Relaxed structures from a DFT study of Al(CH3)2Cl adsorbed on Al-terminated RuAl(100) precovered with 6.5 CH3 per nm²

They can include metastable forms and reference structures, such as a clean host or a free molecule. Learned potentials proposed many of the starting structures, and made any amorphous part.

A slab (Al49C9ClH27Ru36), relaxed in rev-vdW-DF2 with the first 48 atoms held:
122
Lattice="10.7907 0 0 -4.1503 9.9606 0 0 0 30" pbc="T T F"
Al 0 0 6
Al 4.15 0.83 6
Al 8.3 1.66 6
Al 1.66 2.49 6
Al 5.81 3.32 6
Al -0.83 4.15 6
Al 3.32 4.98 6
Al 7.471 5.81 6
Al 0.83 6.64 6
Al 4.98 7.471 6
Al -1.66 8.3 6
Al 2.49 9.131 6
Ru 2.075 0.415 7.496
Ru 6.225 1.245 7.496
Ru -0.415 2.075 7.496
Ru 3.735 2.905 7.496
Ru 7.886 3.735 7.496
Ru 1.245 4.565 7.496
Ru 5.395 5.395 7.496
Ru -1.245 6.225 7.496
Ru 2.905 7.056 7.496
Ru 7.055 7.886 7.496
Ru 0.415 8.716 7.496
Ru 4.565 9.546 7.496
Al 0 0 8.993
Al 4.15 0.83 8.993
Al 8.3 1.66 8.993
Al 1.66 2.49 8.993
Al 5.81 3.32 8.993
Al -0.83 4.15 8.993
Al 3.32 4.98 8.993
Al 7.471 5.81 8.993
Al 0.83 6.64 8.993
Al 4.98 7.471 8.993
Al -1.66 8.3 8.993
Al 2.49 9.131 8.993
Ru 2.075 0.415 10.489
Ru 6.225 1.245 10.489
Ru -0.415 2.075 10.489
Ru 3.735 2.905 10.489
Ru 7.886 3.735 10.489
Ru 1.245 4.565 10.489
Ru 5.395 5.395 10.489
Ru -1.245 6.225 10.489
Ru 2.905 7.056 10.489
Ru 7.055 7.886 10.489
Ru 0.415 8.716 10.489
Ru 4.565 9.546 10.489
Al 0.006 0.017 11.971
Al 4.18 0.813 12.019
Al 8.281 1.646 12.007
Al 1.666 2.476 11.95
Al 5.842 3.327 12.008
Al -0.839 4.116 11.963
Al 3.33 4.995 11.974
Al 7.447 5.792 11.995
Al 0.839 6.699 11.976
Al 4.947 7.461 11.973
Al -1.637 8.297 11.976
Al 2.467 9.141 12.039
Ru 1.237 4.564 13.417
Ru -1.246 6.168 13.434
Ru 6.977 7.893 13.449
Ru 2.085 0.406 13.472
Ru -0.454 2.053 13.507
Ru 3.777 2.964 13.491
Ru 7.932 3.737 13.539
Ru 5.374 5.403 13.537
Ru 2.931 7.042 13.519
Ru 4.627 9.531 13.534
Ru 6.239 1.281 13.565
Ru 0.387 8.752 13.861
Al 1.649 2.502 14.67
Al 0.847 6.546 14.74
Al -1.817 8.206 14.719
Al 4.123 1.028 14.941
Al 2.616 9.146 14.898
Al -0.788 4.11 15.048
Al 7.471 5.826 14.978
Al 0.045 0.019 15.052
Al 8.309 1.64 15.085
Al 5.886 3.389 15.064
Al 3.272 4.948 15.058
Al 4.978 7.428 15.087
Al 0.215 9.002 16.599
H 3.938 2.118 16.845
C 7.968 6.391 16.833
H -1.729 6.418 16.913
C 0.503 0.101 17.005
C 6.086 3.653 17.044
C -0.506 4.215 17.029
C 2.861 4.703 17.011
H 7.585 7.399 17.048
C 3.91 1.046 17.105
C 8.405 1.443 17.072
C 4.925 7.28 17.081
H 2.28 3.777 17.177
Cl 2.384 8.94 17.203
H -2.701 9.537 17.202
H 8.747 0.433 17.323
H 0.648 1.153 17.31
H 7.159 3.695 17.27
H 5.653 4.613 17.347
H 0.038 5.128 17.322
H 0.104 3.369 17.387
H 2.226 5.521 17.395
H 3.948 6.909 17.406
H 2.917 0.881 17.545
H 7.425 1.575 17.542
H 9.103 2.146 17.54
H 5.678 6.585 17.465
H -1.444 4.205 17.6
H 5.085 8.243 17.585
H 5.659 2.879 17.694
H 3.739 4.651 17.666
H 7.62 5.743 17.652
H 6.406 9.635 17.695
H 4.665 0.981 17.906
C -0.475 8.137 18.239
H -0.155 7.089 18.335
H -1.553 8.18 18.425
H 0.036 8.706 19.036

A slab (Al49C9ClH27Ru36), relaxed in rev-vdW-DF2 with the first 48 atoms held:
122
Lattice="10.7907 0 0 -4.1503 9.9606 0 0 0 30" pbc="T T F"
Al 0 0 6
Al 4.15 0.83 6
Al 8.3 1.66 6
Al 1.66 2.49 6
Al 5.81 3.32 6
Al -0.83 4.15 6
Al 3.32 4.98 6
Al 7.471 5.81 6
Al 0.83 6.64 6
Al 4.98 7.471 6
Al -1.66 8.3 6
Al 2.49 9.131 6
Ru 2.075 0.415 7.496
Ru 6.225 1.245 7.496
Ru -0.415 2.075 7.496
Ru 3.735 2.905 7.496
Ru 7.886 3.735 7.496
Ru 1.245 4.565 7.496
Ru 5.395 5.395 7.496
Ru -1.245 6.225 7.496
Ru 2.905 7.056 7.496
Ru 7.055 7.886 7.496
Ru 0.415 8.716 7.496
Ru 4.565 9.546 7.496
Al 0 0 8.993
Al 4.15 0.83 8.993
Al 8.3 1.66 8.993
Al 1.66 2.49 8.993
Al 5.81 3.32 8.993
Al -0.83 4.15 8.993
Al 3.32 4.98 8.993
Al 7.471 5.81 8.993
Al 0.83 6.64 8.993
Al 4.98 7.471 8.993
Al -1.66 8.3 8.993
Al 2.49 9.131 8.993
Ru 2.075 0.415 10.489
Ru 6.225 1.245 10.489
Ru -0.415 2.075 10.489
Ru 3.735 2.905 10.489
Ru 7.886 3.735 10.489
Ru 1.245 4.565 10.489
Ru 5.395 5.395 10.489
Ru -1.245 6.225 10.489
Ru 2.905 7.056 10.489
Ru 7.055 7.886 10.489
Ru 0.415 8.716 10.489
Ru 4.565 9.546 10.489
Al 5.018 7.455 11.942
Al -0.001 0.03 11.992
Al 4.135 0.785 12.04
Al 8.309 1.635 11.968
Al 1.69 2.444 11.975
Al 5.794 3.308 11.977
Al -0.882 4.151 11.955
Al 3.299 4.985 11.96
Al 7.486 5.828 11.963
Al 0.845 6.69 12.018
Al -1.61 8.31 12.04
Al 2.434 9.172 12.01
Ru 1.168 4.499 13.408
Ru 2.985 7.145 13.44
Ru 6.2 1.266 13.518
Ru -0.367 2.128 13.516
Ru 3.734 2.932 13.522
Ru 7.856 3.721 13.46
Ru 5.357 5.373 13.47
Ru -1.172 6.21 13.536
Ru 7.035 7.937 13.484
Ru 4.575 9.465 13.499
Ru 2.039 0.411 13.564
Ru 0.463 8.653 13.946
Al 8.325 1.643 14.69
Al 7.464 5.817 14.659
Al 3.223 5.026 14.754
Al 4.109 0.923 14.911
Al 1.059 6.448 14.949
Al -1.799 8.257 14.948
Al 10.731 0.069 15.059
Al 1.684 2.515 15.071
Al 5.816 3.35 15.066
Al -0.937 4.143 15.059
Al 5.072 7.387 15.059
Al 2.614 9.269 15.117
C 2.176 5.89 16.65
Al 0.12 8.573 16.703
H 2.972 5.11 16.771
H -2.974 8.078 16.811
H 7.988 0.462 17.043
C -1.297 4.272 17.032
C 5.292 6.912 17.007
C 10.576 0.179 17.059
C 1.721 2.811 17.054
C 5.929 3.439 17.061
H 2.638 6.796 17.055
C -1.908 7.961 17.067
C 3.02 9.679 17.056
Cl 3.995 0.821 17.226
H 8.495 4.713 17.193
H 4.902 5.904 17.204
H 10.109 1.138 17.339
H 6.361 6.866 17.282
H 2.69 3.202 17.399
H 0.945 3.511 17.377
H 6.488 4.324 17.401
H 1.434 5.506 17.364
H -1.765 6.91 17.355
H 6.442 2.556 17.474
H -1.319 3.285 17.526
H 4.94 3.485 17.546
H 5.819 9.34 17.499
H 0.764 0.161 17.555
H 6.369 0.175 17.647
H 1.555 1.879 17.601
H -0.585 4.894 17.597
H 3.415 8.834 17.634
H 4.824 7.586 17.738
H -1.835 8.58 17.976
C 0.699 7.873 18.47
H 0.3 6.868 18.671
H 1.771 7.868 18.687
H 0.22 8.56 19.19

A slab (Al49C9ClH27Ru36), relaxed in rev-vdW-DF2 with the first 48 atoms held:
122
Lattice="10.7907 0 0 -4.1503 9.9606 0 0 0 30" pbc="T T F"
Al 0 0 6
Al 4.15 0.83 6
Al 8.3 1.66 6
Al 1.66 2.49 6
Al 5.81 3.32 6
Al -0.83 4.15 6
Al 3.32 4.98 6
Al 7.471 5.81 6
Al 0.83 6.64 6
Al 4.98 7.471 6
Al -1.66 8.3 6
Al 2.49 9.131 6
Ru 2.075 0.415 7.496
Ru 6.225 1.245 7.496
Ru -0.415 2.075 7.496
Ru 3.735 2.905 7.496
Ru 7.886 3.735 7.496
Ru 1.245 4.565 7.496
Ru 5.395 5.395 7.496
Ru -1.245 6.225 7.496
Ru 2.905 7.056 7.496
Ru 7.055 7.886 7.496
Ru 0.415 8.716 7.496
Ru 4.565 9.546 7.496
Al 0 0 8.993
Al 4.15 0.83 8.993
Al 8.3 1.66 8.993
Al 1.66 2.49 8.993
Al 5.81 3.32 8.993
Al -0.83 4.15 8.993
Al 3.32 4.98 8.993
Al 7.471 5.81 8.993
Al 0.83 6.64 8.993
Al 4.98 7.471 8.993
Al -1.66 8.3 8.993
Al 2.49 9.131 8.993
Ru 2.075 0.415 10.489
Ru 6.225 1.245 10.489
Ru -0.415 2.075 10.489
Ru 3.735 2.905 10.489
Ru 7.886 3.735 10.489
Ru 1.245 4.565 10.489
Ru 5.395 5.395 10.489
Ru -1.245 6.225 10.489
Ru 2.905 7.056 10.489
Ru 7.055 7.886 10.489
Ru 0.415 8.716 10.489
Ru 4.565 9.546 10.489
Al 0.007 0.05 11.964
Al 4.172 0.811 12.035
Al 8.277 1.644 12.01
Al 1.673 2.458 11.965
Al 5.839 3.324 12.007
Al -0.833 4.103 11.95
Al 3.323 4.992 11.972
Al 7.44 5.794 11.965
Al 0.858 6.702 11.975
Al 4.938 7.463 11.965
Al -1.624 8.3 11.998
Al 2.46 9.144 12.048
Ru 1.234 4.561 13.422
Ru -1.224 6.164 13.381
Ru 6.984 7.942 13.398
Ru 2.088 0.349 13.527
Ru -0.457 2.071 13.51
Ru 3.779 2.965 13.502
Ru 7.934 3.737 13.53
Ru 5.359 5.41 13.525
Ru 2.933 7.045 13.522
Ru 4.632 9.53 13.539
Ru 6.231 1.281 13.574
Ru 0.325 8.74 13.948
Al 1.652 2.486 14.67
Al 7.484 5.876 14.746
Al 0.856 6.541 14.749
Al -1.879 8.044 14.936
Al 2.606 9.139 14.893
Al 4.134 1.046 14.978
Al -0.792 4.123 15.043
Al 0.03 0.063 15.058
Al 8.301 1.641 15.085
Al 5.903 3.419 15.067
Al 3.263 4.95 15.063
Al 4.995 7.437 15.074
C -2.518 6.936 16.623
Al 0.246 9.037 16.649
H 7.612 6.036 16.738
H 4.031 2.188 16.863
C 0.509 0.231 17.005
C 6.147 3.825 17.022
C -0.551 4.328 17.028
C 2.873 4.738 17.025
C 4.022 1.12 17.144
C 8.351 1.518 17.082
H -1.603 6.601 17.116
C 5.043 7.349 17.078
H 2.242 3.847 17.197
H 7.228 3.872 17.224
H 5.721 4.811 17.247
Cl 2.441 8.899 17.195
H -2.636 9.793 17.197
H 0.538 1.304 17.27
H 0.043 5.223 17.282
H -3.039 7.666 17.255
H 8.75 0.546 17.394
H 0.007 3.474 17.446
H 2.297 5.593 17.421
H 4.133 6.864 17.449
H 7.344 1.603 17.507
H 8.976 2.29 17.547
H 5.886 6.792 17.498
H 5.071 8.352 17.524
H -1.494 4.398 17.59
H 3.066 0.975 17.665
H 3.759 4.631 17.665
H 6.473 9.709 17.724
H 5.732 3.125 17.761
H 4.839 1.061 17.882
C -0.378 8.285 18.375
H -0.112 7.226 18.513
H -1.441 8.407 18.617
H 0.204 8.858 19.117

A slab (Al49C9ClH27Ru36), relaxed in rev-vdW-DF2 with the first 48 atoms held:
122
Lattice="10.7907 0 0 -4.1503 9.9606 0 0 0 30" pbc="T T F"
Al 0 0 6
Al 4.15 0.83 6
Al 8.3 1.66 6
Al 1.66 2.49 6
Al 5.81 3.32 6
Al -0.83 4.15 6
Al 3.32 4.98 6
Al 7.471 5.81 6
Al 0.83 6.64 6
Al 4.98 7.471 6
Al -1.66 8.3 6
Al 2.49 9.131 6
Ru 2.075 0.415 7.496
Ru 6.225 1.245 7.496
Ru -0.415 2.075 7.496
Ru 3.735 2.905 7.496
Ru 7.886 3.735 7.496
Ru 1.245 4.565 7.496
Ru 5.395 5.395 7.496
Ru -1.245 6.225 7.496
Ru 2.905 7.056 7.496
Ru 7.055 7.886 7.496
Ru 0.415 8.716 7.496
Ru 4.565 9.546 7.496
Al 0 0 8.993
Al 4.15 0.83 8.993
Al 8.3 1.66 8.993
Al 1.66 2.49 8.993
Al 5.81 3.32 8.993
Al -0.83 4.15 8.993
Al 3.32 4.98 8.993
Al 7.471 5.81 8.993
Al 0.83 6.64 8.993
Al 4.98 7.471 8.993
Al -1.66 8.3 8.993
Al 2.49 9.131 8.993
Ru 2.075 0.415 10.489
Ru 6.225 1.245 10.489
Ru -0.415 2.075 10.489
Ru 3.735 2.905 10.489
Ru 7.886 3.735 10.489
Ru 1.245 4.565 10.489
Ru 5.395 5.395 10.489
Ru -1.245 6.225 10.489
Ru 2.905 7.056 10.489
Ru 7.055 7.886 10.489
Ru 0.415 8.716 10.489
Ru 4.565 9.546 10.489
Al 4.168 0.83 11.971
Al 8.302 1.649 11.976
Al 1.655 2.489 11.971
Al 5.79 3.329 11.976
Al -0.818 4.177 11.966
Al 3.345 5.006 12
Al 7.472 5.799 11.986
Al 0.846 6.63 12.013
Al 4.971 7.487 12.013
Al -1.665 8.312 11.977
Al 2.475 9.105 11.997
Al 6.624 9.931 11.971
Ru 2.074 0.428 13.475
Ru 6.276 1.236 13.516
Ru -0.425 2.074 13.464
Ru 3.677 2.936 13.523
Ru 7.886 3.722 13.479
Ru 1.309 4.546 13.511
Ru 5.413 5.458 13.543
Ru -1.266 6.286 13.521
Ru 7.082 7.821 13.54
Ru 0.395 8.665 13.538
Ru 4.513 9.546 13.54
Ru 2.915 7.038 13.598
Al 4.173 0.851 14.704
Al 5.791 3.332 14.727
Al -0.809 4.175 14.691
Al 6.625 9.939 14.703
Al 2.426 9.109 14.938
Al -1.688 8.372 15.026
Al 8.338 1.684 15.075
Al 1.597 2.45 15.052
Al 3.381 4.993 15.108
Al 7.504 5.74 15.092
Al 0.817 6.553 15.055
Al 5.012 7.533 15.108
H -0.296 8.431 16.914
C 1.295 2.174 17.019
C 0.553 6.122 17.004
C 8.433 1.845 17.065
C 3.56 4.903 17.097
H 0.749 5.044 17.127
C 7.642 5.458 17.072
C 5.363 7.848 17.06
C -1.329 8.791 17.059
H -1.512 9.874 17.059
H 0.695 1.261 17.197
H 6.355 8.327 17.169
H 8.525 4.851 17.328
H -0.479 6.292 17.344
Cl 2.182 9.169 17.331
H 9.119 2.654 17.367
H 4.575 4.577 17.381
H 8.794 0.921 17.546
H 7.448 2.075 17.505
H 0.723 2.996 17.481
H 6.766 4.91 17.459
H 4.627 8.524 17.516
H 2.223 2.075 17.599
H 2.853 4.2 17.559
H 3.398 5.887 17.564
H 7.707 6.391 17.65
H 1.238 6.629 17.698
H 5.389 6.931 17.664
H 4.483 2.043 17.777
H -1.906 8.226 17.799
Al 0.232 9.526 18.589
C 4.445 1.514 18.744
H 5.382 1.762 19.273
H 3.618 1.948 19.326
H 0.159 7.227 19.774
C 0.197 8.279 20.087
H 1.088 8.41 20.721
H -0.684 8.473 20.722

A slab (Al49C9ClH27Ru36), relaxed in rev-vdW-DF2 with the first 48 atoms held:
122
Lattice="10.7907 0 0 -4.1503 9.9606 0 0 0 30" pbc="T T F"
Al 0 0 6
Al 4.15 0.83 6
Al 8.3 1.66 6
Al 1.66 2.49 6
Al 5.81 3.32 6
Al -0.83 4.15 6
Al 3.32 4.98 6
Al 7.471 5.81 6
Al 0.83 6.64 6
Al 4.98 7.471 6
Al -1.66 8.3 6
Al 2.49 9.131 6
Ru 2.075 0.415 7.496
Ru 6.225 1.245 7.496
Ru -0.415 2.075 7.496
Ru 3.735 2.905 7.496
Ru 7.886 3.735 7.496
Ru 1.245 4.565 7.496
Ru 5.395 5.395 7.496
Ru -1.245 6.225 7.496
Ru 2.905 7.056 7.496
Ru 7.055 7.886 7.496
Ru 0.415 8.716 7.496
Ru 4.565 9.546 7.496
Al 0 0 8.993
Al 4.15 0.83 8.993
Al 8.3 1.66 8.993
Al 1.66 2.49 8.993
Al 5.81 3.32 8.993
Al -0.83 4.15 8.993
Al 3.32 4.98 8.993
Al 7.471 5.81 8.993
Al 0.83 6.64 8.993
Al 4.98 7.471 8.993
Al -1.66 8.3 8.993
Al 2.49 9.131 8.993
Ru 2.075 0.415 10.489
Ru 6.225 1.245 10.489
Ru -0.415 2.075 10.489
Ru 3.735 2.905 10.489
Ru 7.886 3.735 10.489
Ru 1.245 4.565 10.489
Ru 5.395 5.395 10.489
Ru -1.245 6.225 10.489
Ru 2.905 7.056 10.489
Ru 7.055 7.886 10.489
Ru 0.415 8.716 10.489
Ru 4.565 9.546 10.489
Al 4.13 0.804 11.98
Al 8.331 1.67 11.97
Al 1.673 2.497 11.969
Al 5.821 3.34 11.962
Al -0.858 4.153 12.006
Al 3.315 5.008 11.971
Al 7.487 5.841 12.019
Al 0.824 6.612 11.99
Al 4.993 7.442 12.008
Al -1.669 8.29 12.019
Al 2.493 9.137 11.961
Al 6.621 9.949 11.982
Ru 6.233 1.266 13.437
Ru 3.751 2.919 13.442
Ru 2.011 0.427 13.502
Ru -0.339 2.078 13.509
Ru 7.851 3.774 13.537
Ru 1.193 4.534 13.524
Ru 5.441 5.376 13.547
Ru 2.882 7.101 13.502
Ru 0.434 8.664 13.495
Ru 4.573 9.496 13.512
Ru -1.219 6.225 13.569
Ru 7.045 7.919 13.564
Al 8.339 1.657 14.693
Al 3.303 5 14.702
Al 4.12 0.81 14.782
Al 2.482 9.194 14.88
Al 5.777 3.249 14.967
Al 10.743 0.005 15.098
Al 1.74 2.512 15.063
Al -0.885 4.099 15.079
Al 7.513 5.895 15.077
Al 0.848 6.589 15.092
Al 4.949 7.414 15.073
Al -1.631 8.35 15.053
H 6.456 4.136 16.76
C 2.066 2.802 17.021
C -1.159 3.656 17.016
C 4.585 7.083 17.017
C -1.304 8.793 16.984
C 10.578 0.085 17.089
C 7.619 6.145 17.072
C 0.983 6.47 17.085
Al 5.064 1.382 17.175
H -0.845 2.619 17.207
C 5.897 3.277 17.176
H 2.949 3.455 17.157
H 3.503 7.114 17.207
H -0.217 8.804 17.161
H -1.694 9.8 17.189
Cl 2.67 9.799 17.182
H 8.565 3.727 17.262
H 4.931 6.072 17.284
H 7.26 7.162 17.274
H 9.529 0.234 17.391
H 1.598 5.609 17.392
H -2.114 6.099 17.365
H 0.374 0.903 17.528
H 1.23 3.314 17.514
H -0.008 6.34 17.545
H 1.427 7.368 17.538
H 2.256 1.882 17.593
H 6.771 9.116 17.564
H -0.628 4.297 17.735
H 5.06 7.781 17.721
H -1.737 8.119 17.734
H 5.102 3.756 17.772
H 7.072 5.492 17.763
H 6.659 2.884 17.878
C 4.469 1.22 19.046
H 3.939 0.276 19.229
H 3.819 2.052 19.349
H 5.369 1.236 19.683

A slab (Al49C9ClH27Ru36), relaxed in rev-vdW-DF2 with the first 48 atoms held:
122
Lattice="10.7907 0 0 -4.1503 9.9606 0 0 0 30" pbc="T T F"
Al 0 0 6
Al 4.15 0.83 6
Al 8.3 1.66 6
Al 1.66 2.49 6
Al 5.81 3.32 6
Al -0.83 4.15 6
Al 3.32 4.98 6
Al 7.471 5.81 6
Al 0.83 6.64 6
Al 4.98 7.471 6
Al -1.66 8.3 6
Al 2.49 9.131 6
Ru 2.075 0.415 7.496
Ru 6.225 1.245 7.496
Ru -0.415 2.075 7.496
Ru 3.735 2.905 7.496
Ru 7.886 3.735 7.496
Ru 1.245 4.565 7.496
Ru 5.395 5.395 7.496
Ru -1.245 6.225 7.496
Ru 2.905 7.056 7.496
Ru 7.055 7.886 7.496
Ru 0.415 8.716 7.496
Ru 4.565 9.546 7.496
Al 0 0 8.993
Al 4.15 0.83 8.993
Al 8.3 1.66 8.993
Al 1.66 2.49 8.993
Al 5.81 3.32 8.993
Al -0.83 4.15 8.993
Al 3.32 4.98 8.993
Al 7.471 5.81 8.993
Al 0.83 6.64 8.993
Al 4.98 7.471 8.993
Al -1.66 8.3 8.993
Al 2.49 9.131 8.993
Ru 2.075 0.415 10.489
Ru 6.225 1.245 10.489
Ru -0.415 2.075 10.489
Ru 3.735 2.905 10.489
Ru 7.886 3.735 10.489
Ru 1.245 4.565 10.489
Ru 5.395 5.395 10.489
Ru -1.245 6.225 10.489
Ru 2.905 7.056 10.489
Ru 7.055 7.886 10.489
Ru 0.415 8.716 10.489
Ru 4.565 9.546 10.489
Al 4.16 0.834 11.988
Al 8.296 1.667 11.982
Al 1.645 2.505 11.992
Al 5.789 3.337 11.984
Al -0.811 4.155 11.974
Al 3.342 4.967 12.005
Al 7.469 5.797 11.988
Al 0.837 6.634 12
Al 4.96 7.476 11.992
Al -1.678 8.312 11.97
Al 2.49 9.111 11.971
Al -4.129 9.949 11.969
Ru 2.118 0.468 13.527
Ru 6.232 1.248 13.498
Ru -0.432 2.061 13.499
Ru 3.683 2.874 13.543
Ru 7.885 3.729 13.499
Ru -1.247 6.237 13.496
Ru 7.021 7.822 13.524
Ru 0.403 8.708 13.492
Ru 4.569 9.568 13.481
Ru 1.303 4.591 13.552
Ru 5.402 5.462 13.554
Ru 2.907 6.993 13.554
Al 5.782 3.34 14.733
Al -0.807 4.158 14.727
Al -1.691 8.319 14.746
Al 2.492 9.106 14.725
Al -4.123 9.935 14.727
Al 4.205 0.811 15.083
Al 8.286 1.665 15.068
Al 1.596 2.502 15.066
Al 3.379 4.941 15.117
Al 7.504 5.768 15.094
Al 0.807 6.654 15.089
Al 4.946 7.543 15.093
C 4.971 7.971 17.048
C 4.377 0.623 17.062
C 8.2 1.697 17.061
C 1.342 2.378 17.066
C 3.583 4.795 17.094
C 7.689 5.663 17.08
C 0.651 6.743 17.078
H 5.412 8.972 17.21
H 0.759 1.465 17.269
H 1.068 9.916 17.32
H 7.603 2.552 17.424
H 0.785 3.26 17.42
H 4.077 3.847 17.371
H 8.558 5.047 17.374
H -0.151 7.434 17.393
H 3.479 0.176 17.522
H 7.736 0.786 17.476
H 9.195 1.787 17.527
H 4.204 5.605 17.5
H 0.411 5.761 17.521
H 7.837 6.655 17.541
H 3.956 8.009 17.483
H 4.563 1.573 17.592
H 2.327 2.327 17.556
H 2.628 4.819 17.64
H 6.804 5.214 17.562
H 1.581 7.088 17.561
H 5.556 7.265 17.655
H -2.566 9.524 19.045
H 6.472 9.836 19.198
H -1.103 3.222 19.477
C 0.819 0.1 19.631
Al 1.18 2.025 19.729
H 0.199 4.414 19.746
C -0.167 3.414 20.025
Cl 3.194 2.552 20.254
H -3.317 9.617 20.641
H -0.428 3.462 21.096
